First-principles data

According to r2SCAN, tungsten at the germanium position (WGe) in rutile GeO2 (No. 136) (q = +2) has a d_W–O (4 nearest O) of 1.90 Å, a W–O stretching force constant for the 4 nearest O neighbors of 13.3 eV/Å², an interatomic distance r between W and its 5th–6th closest O atoms of 1.92 Å and a W–O stretching force constant for the 5th to 6th nearest O atoms of 10.2 eV/Å². At the r2SCAN ΔSCF on r2SCAN+rVV10 geometries level, a surface Ga atom (bonded to 3 As, and to C of the adsorbate; 0.3 Å below the adsorbate-free surface's top heavy atom) beside intact adsorbed hexafluorobutadiene on clean GaAs(110) (surface coverage 0.74 nm⁻²) (remark: its lab check passed, but had no case like this; its calibration, in a metal, may not carry over) shows a BE(Ga 2p3/2) relative to E_vac of the surface prior to adsorption (single-line experimental calibration) of 1121.69 eV. At the rev-vdW-DF2//r2SCAN+rVV10 level, the etch step (*O)3Si(OH) + HF(g) + NH3(g) → (*O)3SiF + H2O(g) + NH3(g) (HF replacing OH, with NH3 as the proton's relay) on silanol-terminated alpha-cristobalite SiO2 (101) surface, 4.9 OH nm⁻², all single silanols (in-plane supercell area: 1.63 nm2) (remark: r2SCAN+rVV10 missed its lab check on barriers; a higher saddle may lie on the way; the saddle covers only a later part of the step) shows a transition state energy with respect to the separated reactants of -0.57 eV. At the r2SCAN level, a free-standing 0.65 nm diameter [0001] nanowire of tantalum nitride (Ta2N) (No. 164) (wire stoichiometry Ta8N4, 12 atoms in the 1D unit cell) shows a fraction of bulk bonds broken in the ideal cut (bond cutoff 2.61 Å) of 33 % and an undercoordinated atom fraction (as cut, before relaxation) of 75 %. At the harmonic transition-state theory on rev-vdW-DF2 level, the surface reaction AlH(CH3)2(ads) → Al(CH3)2(ads) + H(ads) on Al/Ir-terminated IrAl(110) initially covered with 7.8 Cl adatoms per nm² (periodic surface cell of 1.02 square nanometres) (remark: this method missed its lab check on clean surfaces' barriers; the saddle has no imaginary mode on a rigid slab; the layer rearranges into a higher form than its reference, and a lower one may exist; the saddle is mainly another motion than the bond's breaking) shows a lg(k_rev/s⁻¹) at 300 °C, site-normalised, unit coverages of 6.5. According to PBE0-D3(BJ)/SMD//B3LYP-D4, H3O⁺-assisted hydrolysis of Ge(OH)–OGeOH (a cluster mimicking GeO) at the Ge–O bond in water (explicit solvation by 3 further H2O, 1 mol dm⁻³ etchant, associative mechanism as an alternative to the lowest route found) (remark: this method missed its lab check) has a Gibbs free energy barrier at 25 °C (largest rise from the reactants or any preceding minimum) of 33.3 kJ mol⁻¹. According to r2SCAN+rVV10, NO on a GaN(0001) slab with NH2 on three out of four top Ga atoms and NH3 on the others (0.95 intact molecules per nm²) (remark: the slab has an unscreened polarization field) has a shortest hydrogen bond donated by surface N-H groups, H···N distance of 2.36 Å and a largest-magnitude change in N-O bond length on adsorption (signed) of 0.009 Å. At the r2SCAN with semicore states level, an O atom (bonded to 1 Ga and 3 Zn at 1.89 to 2.06 Å) in a-Ga-Zn-O (cation ratio Ga:Zn = 2:1) (pristine, quenched model 3) (remark: such values missed their lab check; a learned potential made the glass) shows an oxygen-17 quadrupolar coupling C_Q of -1.58 MHz. At the PBEsol on rescaled r2SCAN geometries level, N trapped at a vacancy of Nb in NbC (Fm-3m) (N next to 5 Nb, host C displaced off the lattice sites, including the vacancy's formation, N taken from NH3 with release of H2, removed Nb referred to the pure element) (remark: not checked against measurements; the defect's cell may have distorted, which slightly raises its energy) shows a solution energy without ZPE correction of 5.70 eV and an impurity solution energy after r2SCAN zero-point correction of 5.27 eV. According to r2SCAN, grain boundary diffusion of Co along the Σ5 (210)[001] symmetric tilt grain boundary in fcc Rh (remark: this method missed its lab check) has a total activation energy for diffusion along [001] of 1.62 eV, a total activation energy for diffusion along [1-20] of 2.18 eV, an activation energy in the easiest direction minus the bulk value of -1.82 eV and a minimum Qgb plus segregation energy, relative to lattice diffusion of -2.07 eV. According to LDA on r2SCAN+rVV10 geometries, a missing O atom at the (100) 180° domain wall of ferroelectric orthorhombic HfO2 (space group Pca2₁) (unflipped tetragonal distortion, zero polar-layer shift across the wall, q = +1, defect at x = 0.25, y = 0.75, z = 0.25 of the nonpolar parent cell, 3-fold O site, areal density 1/(51 Å²) on the wall, wall migration with oxygen remaining in the same tetrahedral hole) (remark: not checked against measurements; depends on the cell's width) has an Eb of the pristine domain wall (same wall area) of 0.316 eV. According to r2SCAN-D4//ωB97X-D3(BJ), the gas-phase dissociative electron attachment e⁻ + Si(OMe)3(dmp) → Si(OMe)2(dmp)⁻ (rearranged) + OCH3 (dmp: 3-dimethylaminopropyl) (remark: not checked against measurements) has a thermochemical threshold at 0 K of 3.84 eV. According to transition-state theory on ωB97M-V//r2SCAN+rVV10, the ligand transfer F* + B(CH3)3 → CH3* + BF(CH3)2, which hands CH3 to a top Al atom (originally bonded to 2 O and 2 F) on a-Al2O3 surface, F surface density 7.2 nm⁻² (in-plane supercell area: 1.11 nm2) (remark: r2SCAN+rVV10 missed its lab check on barriers; one patch of a glass that a learned potential made; the products lie above the transition state; the surface is metastable, as it has a lower form) has a base-10 logarithm of the forward rate per unoccupied site in s⁻¹, from the gas at 1 Torr, 150 °C of -3.3, a base-10 logarithm of the forward rate per unoccupied site in s⁻¹, from the gas at 1 Torr, 250 °C of -2.7, a base-10 logarithm of the forward rate per unoccupied site in s⁻¹, from the gas at 1 Torr, 350 °C of -2.3, a log10 of the unimolecular rate constant in s⁻¹ at 150 °C, adsorbed state to transition state of 3.1, a log10 of the unimolecular rate constant in s⁻¹ at 250 °C, adsorbed state to transition state of 4.6 and a log10 of the unimolecular rate constant in s⁻¹ at 350 °C, adsorbed state to transition state of 5.6. According to HSE06 on r2SCAN geometries, S-doped BP (F-43m, 3.12% of P sites substituted, 1.3×10²¹ cm⁻³) (neutral dopants on a regular lattice, r2SCAN cell of the dopant-free crystal, SOC off) (remark: not checked against measurements) has a band velocity at the Fermi surface normalized to the undoped band's (corrected for the dopant array's band folding) of 0.96, a Fermi-surface spectral weight of the unfolded band of 88 %, a contribution of sulfur orbitals to the band on the Fermi surface (FS) of 5.1 % and a wavefunction weight of the undoped band on the replaced atom at kF of 1.9 %. According to r2SCAN+rVV10, isolated Cs atom on free-standing monolayer 1H-MoS2 containing a tilt grain boundary of misorientation angle 21.8° made of 5- and 7-membered rings with S-S homoelemental bonds (landing site, 120 atoms in the sheet supercell) (remark: the cell has a second, opposite boundary; the spin state depends on the k-mesh) has a top filled electronic level, measured from the vacuum level on the side where the atom sits of -4.73 eV and an absolute LUMO level on the vacuum scale, atom side of -4.67 eV. According to RPBE//rev-vdW-DF2, the reaction Ru(chd)(CO)2* → Ru(chd)(CO)* + CO* on Al/Ru-terminated RuAl(110) (chd: 1,3-cyclohexadiene) (remark: this method puts whole depositions too far uphill) has an energy of reaction with all species adsorbed separately of -0.42 eV. According to PBEsol, Rh on Ir's site at the 1/2⟨110⟩ edge dislocation in Ir (No. 225) (1/2⟨110⟩(111) slip system, dislocation line along ⟨112⟩, one defect every 9.4 Å along the dislocation) has a Rh nearest-neighbour distance at the dislocation core of 2.56 Å, a Löwdin charge on Rh at the dislocation core of 0.13 e, a separation between the most favourable binding site and the centre of the dislocation core of 1.8 Å and an excess Voronoi volume of its most stable site in the clean dislocation core of -1.8 %. At the r2SCAN on r2SCAN+rVV10 cells level, amorphous Ga2O3 (remark: a learned potential made the glass) shows a static dielectric constant of 11.27 and an electronic dielectric constant of 3.47. At the HSE06 on r2SCAN+rVV10 geometries level, zinc blende AlN with Sb on 4.17% of the cation sites (stress-free, one quasi-random Al46Sb2N48 cell) (remark: not checked against measurements) shows a ΔE relative to wurtzite of 56.5 meV per formula unit. According to PBE0-D3(BJ)//ωB97X-D3(BJ), the gas-phase ligand exchange Sn(CH3)4 + SiCl(CH3)3 → Sn(CH3)3Cl + Si(CH3)4 (remark: not checked against measurements) has a heat of reaction ΔH at 298 K of -17.5 kJ mol⁻¹. According to LAK on r2SCAN geometries, an O atom (bonded to 2 Ga and 2 Zn at 1.88 to 2.15 Å) in a-InGaZnO (In:Ga:Zn = 1:4:1) (pristine, quenched model 7) (remark: such values missed their lab check; a learned potential made the glass) has an oxygen-17 quadrupolar coupling C_Q of -1.48 MHz. According to rev-vdW-DF2, the band of the bend of CH bonded to two C and Ru (the 5th highest in wavenumber of 6 such; 7 modes per cell) at the reacting site after the step RuCp2 → C10H9Ru* + H* (RuCp2 dissociates at a C-H bond of a ring) on clean Ru(0001) (slab model with a cell area of 1.0 nm²) (remark: not checked against measurements; the product may have lower forms) has an IR intensity per cell with the field normal to the surface of 5.1 km/mol. At the rev-vdW-DF2 level, an ordered monolayer of the alkene C9H10 (Si-H* + R-CH=CH2 → Si-CH2CH2R*, R = benzyl) on Si(111), with one H on each top Si atom (5.21 molecules per nm², 2 per cell) (remark: this kind of calculation missed its lab check; such tilts were far too large) shows an avg. tail tilt vs. surface normal of 32.5 degrees. At the r2SCAN level, hydrogen in an interstitial position (H_i) in zinc telluride (ZnTe) (charge -1, C2v symmetry, local vibrational mode: the highest of 4, an asymmetric Zn-H-Zn stretch) shows a harmonic wavenumber ν̃ of 1375 cm⁻¹, a vibrational wavenumber in the harmonic approximation using a cell with 64 sites and a single k point of 1402 cm⁻¹ and an ω_harm (defect H → D) of 975 cm⁻¹.